First-principles data

DFT (r2SCAN) gives an O atom (bonded to 2 In and 1 Ga; 3.05 Å from the defect) at an O vacancy (charge +2; the missing O was bonded to 2 In and 2 Zn; nearest metals Zn at 2.1 Å, In at 2.4 Å, In at 2.5 Å, Zn at 2.5 Å and In at 3.2 Å) in amorphous oxide with a metal composition of In:Ga:Zn = 3:1:2 (remark: such values missed their lab check; a learned potential made the glass) a ¹⁷O QCC (C_Q) of 4.45 MHz and an electric field gradient asymmetry parameter of 0.27.
HSE06 on r2SCAN geometries predicts that an O atom (neighbours Ga at 1.78 Å (which has 4 O), Ga at 1.85 Å (4 O), In at 2.16 Å (6 O); 2.92 Å from the defect) at an O vacancy (charge +2; the missing O was bonded to 1 In and 2 Ga; nearest metals Ga at 2.6 Å, In at 2.7 Å, Ga at 2.8 Å, Zn at 3.3 Å and Ga at 3.3 Å) in amorphous oxide with a metal composition of In:Ga:Zn = 2:1:2 (remark: such values missed their lab check; a learned potential made the glass) has a ¹⁷O QCC (C_Q) of -4.35 MHz and an electric field gradient asymmetry parameter of 0.55.
r2SCAN with semicore states predicts that an O atom (bonded to 1 In and 3 Zn at 1.92 to 2.15 Å) in amorphous InGaZnO4 quenched at 3 K/ps (melt-quench model no. 8, without defects) (remark: such values missed their lab check; a learned potential made the glass) has a ¹⁷O QCC (C_Q) of 1.03 MHz.
LAK on r2SCAN geometries gives an O atom (bonded to 2 Ga and 1 Zn; 2.60 Å from the defect) at interstitial H (charge -1; as H on metal; nearest metals Zn at 1.7 Å, Zn at 1.8 Å, Ga at 2.2 Å, Zn at 2.9 Å and Zn at 3.1 Å) in amorphous oxide with a metal composition of In:Ga:Zn = 1:1:2 (remark: such values missed their lab check; a learned potential made the glass; usually not the lowest form at this charge; includes a lasting rearrangement of the glass) a ¹⁷O QCC (C_Q) of 5.21 MHz.
LAK on r2SCAN geometries predicts that an O atom (bonded to 3 In; to 3 In and 1 Zn without the defect; 2.64 Å from the defect) at an O vacancy holding one H (charge +1; as H on metal; the missing O was bonded to 1 In, 1 Ga and 2 Zn; nearest metals Ga at 1.7 Å, Zn at 2.1 Å, In at 2.5 Å, Zn at 2.8 Å and Zn at 3.5 Å) in amorphous oxide with a metal composition of In:Ga:Zn = 4:2:3 (remark: such values missed their lab check; a learned potential made the glass) has a ¹⁷O QCC (C_Q) of 4.32 MHz.
LAK on r2SCAN geometries gives an O atom (bonded to 3 In; 3.95 Å from the defect) at interstitial H (charge -1; as H on metal; nearest metals Zn at 1.6 Å, Zn at 1.7 Å, In at 3.0 Å, Zn at 3.3 Å and In at 3.4 Å) in amorphous indium zinc oxide with an atomic In:Zn ratio of 2:1 (remark: such values missed their lab check; a learned potential made the glass; usually not the lowest form at this charge) a ¹⁷O QCC (C_Q) of 3.60 MHz.
LAK on r2SCAN geometries gives an O atom (bonded to 2 In and 1 Ga; 2.96 Å from the defect) at an O vacancy (charge 0; the missing O was bonded to 3 In and 1 Ga; nearest metals In at 1.3 Å, Ga at 2.0 Å, In at 2.4 Å, In at 2.5 Å and Zn at 3.1 Å) in amorphous oxide with a metal composition of In:Ga:Zn = 1:2:1 (remark: such values missed their lab check; a learned potential made the glass) a ¹⁷O QCC (C_Q) of 5.37 MHz.
LAK on r2SCAN geometries predicts that an O atom (bonded to 4 In at 2.19 to 2.38 Å) in amorphous indium gallium oxide with an atomic In:Ga ratio of 1:1 (melt-quench model no. 3, without defects) (remark: such values missed their lab check; a learned potential made the glass) has a ¹⁷O QCC (C_Q) of -1.28 MHz.
LAK on r2SCAN geometries gives an O atom (bonded to 1 Ga and 2 Zn; to 4 Zn without the defect; 2.33 Å from the defect) at an O vacancy holding two H (charge +2; as one H on metal and a hydroxyl; the missing O was bonded to 2 Ga and 1 Zn; nearest metals Ga at 1.4 Å, Zn at 1.9 Å, Ga at 2.3 Å, Zn at 3.6 Å and Zn at 3.6 Å) in amorphous gallium zinc oxide with an atomic Ga:Zn ratio of 1:5 (remark: such values missed their lab check; a learned potential made the glass; includes a lasting rearrangement of the glass; the sign means little, as η is near 1) a ¹⁷O QCC (C_Q) of 4.77 MHz.
LAK on r2SCAN geometries predicts that an O atom (bonded to 1 In and 2 Ga; 2.62 Å from the defect) at an O vacancy holding two H (charge 0; as two H on metals; the missing O was bonded to 1 Ga and 3 Zn; nearest metals Ga at 1.8 Å, Zn at 2.0 Å, Zn at 2.2 Å, Zn at 2.2 Å and Ga at 3.0 Å) in amorphous oxide with a metal composition of In:Ga:Zn = 1:3:2 (remark: such values missed their lab check; a learned potential made the glass; the sign means little, as η is near 1) has a ¹⁷O QCC (C_Q) of -4.51 MHz.
DFT (r2SCAN) gives an O atom (bonded to 1 In and 2 Ga at 1.86 to 2.16 Å) in amorphous indium gallium oxide with an atomic In:Ga ratio of 1:2 (melt-quench model no. 1, without defects) (remark: such values missed their lab check; a learned potential made the glass) a ¹⁷O QCC (C_Q) of 5.33 MHz and an electric field gradient asymmetry parameter of 0.58.
LAK on r2SCAN geometries predicts that an O atom (bonded to 1 In and 3 Zn at 1.89 to 2.26 Å) in amorphous indium zinc oxide with an atomic In:Zn ratio of 1:1 (melt-quench model no. 4, without defects) (remark: such values missed their lab check; a learned potential made the glass) has a ¹⁷O QCC (C_Q) of -2.17 MHz.